Calculated properties

Q: What does PBEsol give for PtRu3 (R-3m) (-4.5% uniaxial strain along [1-100])?
A: The cell volume per atom is 13 Å³/atom.